At the r2SCANh level, α-CoV2O6 [C2/m] shows an E_g (r2SCANh) of 2.59 eV and a r²SCANh direct–fundamental gap difference of 0.00 eV.

At the AFQMC on cohesion (against r2SCAN) level, Ni2In-type Rb2S [No. 194] shows an AFQMC correction to the cohesive energy of 0.04 eV/atom.

At the HSE06+D3 level, TlAg2GaSe4 [No. 82] shows a magnetic moment of 0.00 μB per atom.

According to r²SCAN, Ag6AuIn [P-6m2] has a ρ of 11.18 g/cm^3, an energy relative to competing phases of 21 meV atom⁻¹, an E_coh of 2.93 eV/atom and an electronic density of states at the Fermi level N(E_F) of 0.23 per eV per atom.

According to a model fitted to full electron-phonon transport (PBEsol, on bands fitted to HSE06's), zinc-blende InP [F-43m] (carriers: electrons) has a maximum n-type power factor (direction-averaged, from a model fitted to full matrix elements) of 14 μW/(cm K²).

According to r²SCAN, Sr2Mg3H10 [No. 12] has a ρ of 2.50 g/cm^3, an energy relative to competing phases of 1 meV atom⁻¹ and an E_coh of 2.58 eV/atom.

According to r2SCAN+rVV10, the (110) MgBeTe2 surface [No. 122] has a surface energy γ of 0.49 J m⁻².

At the r²SCAN level, Zr8Bi [No. 63] shows a H2 mass uptake (step 1) of 0.54 %.

At the r2SCAN+U level, SrMnP2O7 [No. 14] shows a bulk modulus B_0 of 68 GPa.

At the r2SCAN+rVV10 level, the (110) surface of Gd2IrHg [P4/mmm] shows a surface energy γ of 1.14 J m⁻².

At the G0W0 with spin-orbit coupling level, Ca2SnSe4 [Cmmm] shows a calculated bandgap energy of 1.62 eV.

At the HSE level, RbCu2S3 [No. 12] shows a calculated minimum direct energy gap of 1.73 eV and a calculated band gap with SOC of 1.54 eV.

At the HSE level, (C6H16O2N2)(HI2O6)(IO3) [No. 4] shows a calculated bandgap energy of 4.75 eV.

At the r²SCAN level, W3Mn3C [Fd-3m] shows a largest atom-resolved magnetic moment of 2.90 μB, a saturation magnetisation μ_0M_s of 0.40 T and a spin polarization ratio at the Fermi energy (absolute value) of 10 %.

According to r²SCAN, NiCo2S4 [No. 12] has an atomic volume of 14.5 Å3/atom.

At the r2SCAN+rVV10 level, La3SiSb [Pnma] shows a formation enthalpy of -0.97 eV/atom.